First-principles data

monoclinic Zn3CdS2Te2 in Cm, monoclinic, point defect Ga_Zn (site 6 of 6), 1/12 substitution; r2SCAN+D3(BJ)-ATM (remark: doubtful: the moment doesn't fit the electron count, so bands are partly filled on this k-mesh); net spin moment of the cell 0.556 μB; largest spin moment on one atom 0.157 μB
tetragonal NbTl2CsTe4 in I-42m, tetragonal; MACE-MPA-0 (machine-learned potential); volume 41.7 Å³/atom
CoRh3Ni4Cu6 in Pm; PBEsol; energy of formation 0.06 eV/atom
CdBe2SeS2 in Cc; r2SCAN; calculated band gap 3.09 eV